- freestanding (100)-oriented antipolar Pbca HfO2 thin film with a thickness of 6 cation layers, Miller indices referred to a 10.0 × 5.2 × 5.0 Å cell, 2 NH3 adsorbed per 26 Å² surface cell on each side: LDA on r2SCAN+rVV10 geometries (remark: not checked against measurements) γ_surf (mean of both faces, relative to the crystal and free NH3 at 0 K) 0.07 J m-2, relative energy ΔE taking the bulk m-phase (P21/c) and isolated NH3 at 0 K as zero 47.3 meV per cation
- shorted FeCAP made of (001)-oriented Pca21 HfO2 and (111)-oriented, titanium-terminated TiN electrodes, 8 cation planes thick, rock-salt TiN strained to fit the film, abrupt single-domain model, polarization counted from cubic fluorite, polarized from bottom to top, with one O moved from the film's outermost layer into the electrode at the bottom interface, one per 79 Å², neutral cell, planes counted from the interface that the polarization points away from: r2SCAN+rVV10 (remark: not checked against measurements; an electrode reconstructed; the defect may be spread over several sites) N(EF) in cation plane 1 0.24 per eV per cation, N(EF) in cation plane 2 0.0095 per eV per cation, N(EF) in cation plane 3 0.0011 per eV per cation, N(EF) in cation plane 4 0.00010 per eV per cation, N(EF) in cation plane 5 0.00012 per eV per cation, N(EF) in cation plane 6 0.0015 per eV per cation